| Compound | System | Theory | Remark | 100 eV total electron ionisation (EI) cross-section [Å²] | 200 eV total electron ionisation (EI) cross-section [Å²] | 500 eV total electron ionisation (EI) cross-section [Å²] | 1000 eV total electron ionisation (EI) cross-section [Å²] |
|---|---|---|---|---|---|---|---|
| gaseous SiF(OEt) | name: ethoxofluorosilicon | binary-encounter-Bethe (BEB) theory on G0W0 levels//ωB97X-D3(BJ) | not checked against measurements | 11.2 | 9.18 | 5.55 | 3.40 |